DFT results

With HSE06, we obtain for a (110)-oriented surface of BaYAgSe3 (Cmcm) (4.0 Å film) an average nearest-neighbor distance of 2.730 Å, a height difference between the highest and lowest nuclei in the film of 3.199 Å and a separation of the closest pair of atoms of 2.561 Å.
With PBEsol, we obtain for Ca2MgSe3 (Immm) a bulk modulus B_0 of 55 GPa.
Calculations on a (11-20)-oriented surface of Co5Cu (P-6m2) (7.4 Å film) with r²SCAN yield a DOS near E_F (about ±0.2 eV) of 0.777 states/eV per atom, a spin polarization P close to the Fermi level of -65.18 % and a maximum local spin moment of 2.095 Bohr magnetons.
Calculations on a neutral Zn vacancy defect (Vac_{Zn}) in HgZnSe2 (Pmn2_1) (32-atom cell, from the pure elements) with PET-MAD-S 1.6+D3(BJ) (machine-learned potential) yield a defect formation energy of 2.97 eV.
Calculations on a (010)-oriented surface of FeCr2Se4 (C2/m) (5.4 Å film) with r²SCAN yield a DOS near E_F (about ±0.2 eV) of 0.355 states/eV per atom, a spin polarization P close to the Fermi level of 14.03 % and a maximum local spin moment of 3.494 Bohr magnetons.
With r²SCAN, we obtain for a neutral Cs vacancy defect (Vac_{Cs}) in Cs2KRhF6 (Fm-3m) (40-atom cell, from the pure elements) a defect formation energy of 4.62 eV.
With r2SCAN+SOC, we obtain for Hf15B3CN11 (Cm) a DOS near E_F (about ±0.4 eV) of 0.222 states/eV per atom.
Calculations on stannite copper cadmium tin selenide with HISS+SOC (remark: doubtful) yield a calculated maximum bandgap in the neighbourhood of the Fermi energy of 0.922 eV. Measurements on it find a band gap of 0.89 eV (tetragonal).
Calculations on NaYCoWO6 (P2_1) with r²SCAN yield a lattice parameter a of 5.331 Å, a b of 5.520 Å and a unit-cell edge length c of 7.754 Å.
Calculations on a (101) slab of Hf3Zn2In (about 12 Å thick ({301} on the underlying tetragonal axes), with Cu for the outermost Zn) with PBEsol yield a vacuum work function of 4.11 eV.
Calculations on a (11-20)-oriented surface of alpha-diiron trioxide (R-3c) (9.4 Å film) with PBEsol (remark: doubtful) yield a vacuum work function of 5.48 eV. Experiment gives Fe2O3 (R-3c) a work function of 5.4 eV (average for clean surface).
Calculations on substitutional Cd on the Ti site (Cd_{Ti}) in TiRuO3 (P2_1/m) (1 in 8) with AM05+U (remark: doubtful: a missing or small moment may come from starting with too little spin, or none) yield a net spin magnetisation per cell of 0.000 Bohr magnetons and a maximum local spin moment of 0.002 Bohr magnetons.